DFT results

Crystal	Case	Functional	Remark	Isotropic ³¹P hyperfine coupling constant [MHz]	b(³¹P) (A∥ = a + 2b) [MHz]
α-GaN	As–P defect pair (As_N–P_N), charge +1, spin 1/2, about C1 symmetry, nucleus: P with 4 Ga at 2.23 to 2.28 Å, part of the defect, 3.0 Å from the atom with the most spin	HSE	the isotropic part lacks core polarization	174	106